When Y2Rh2Co (Immm, no. 71) (at 15 gigapascals) is calculated with AM05, the net magnetic moment μ is 0.2 μB/atom.
When Pd6NiAg (P4/mmm, no. 123) ([001] axis strained uniaxially by -0.5%) is calculated with WC (remark: doubtful), the net magnetic moment μ is 0.2 μB/atom.
When ordered CsEuAs0.5Sb0.5 (P4mm, no. 99) is calculated with SCAN+rVV10, the net magnetic moment μ is 2.3 μB/atom.
When Sr2Mn3Bi2O2 (I4/mmm, no. 139) ((100)-layered antiferromagnetic order) is calculated with DFT-HSE06, the net magnetic moment μ is 0.0 μB/atom.
When Mn2Ir2Co2GaSi (P-4m2, no. 115) is calculated with DFT-r2SCAN, the net magnetic moment μ is 1.1 μB/atom.
We ran WC on V4Fe5Ge (P4/mmm, no. 123) and found that its net magnetic moment μ is 0.3 μB/atom.
We ran DFT-r2SCAN on FeNi5Au2N2 (I4/mmm, no. 139) and found that its net magnetic moment μ is 0.4 μB/atom.
We ran DFT-r2SCAN on Fe3Mo (Pm-3n, no. 223) (constrained to the CrFe3 lattice) (remark: doubtful) and found that its net magnetic moment μ is 1.5 μB/atom.
When Fe5In2Si (Fmmm, no. 69) (constrained to the Fe5Al2Si lattice) is calculated with DFT-PBEsol, the net magnetic moment μ is 0.0 μB/atom.
We ran vdW-DF-C09 on BaMnWO6 (P312, no. 149) and found that its net magnetic moment μ is 0.3 μB/atom.
We ran MS-PBEl on FeHf2Ga2 (P4/mbm, no. 127) and found that its net magnetic moment μ is 0.3 μB/atom.
When Co3CuSn4 (P3m1, no. 156) is calculated with rVV10 (remark: doubtful: it relaxed to a cell whose proportions differ from the given one's by over 8%), the net magnetic moment μ is 0.5 μB/atom.
When VCu3 (Pm-3m, no. 221) (constrained to the VIr3 lattice) is calculated with MVS, the net magnetic moment μ is 0.8 μB/atom.
When wolframite-type NiMoO4 (P2/c) is calculated with PBEsol+SOC, the net magnetic moment μ is 0.3 μB/atom.
When ScTiCu (P-62m) is calculated with DFT-HSE06, the net magnetic moment μ is 0.4 μB/atom.
When AgTmSe2 (R-3m, no. 166) (constrained to the NaTmSe2 lattice) is calculated with DFT-PBEsol, the net magnetic moment μ is 0.5 μB/atom.